Computed values

| Crystal | Space group | Functional | Average volume per atom [Å^3/atom] |
|---|---|---|---|
| Sn₃PtSe₈ | #164 | LDA | 23 |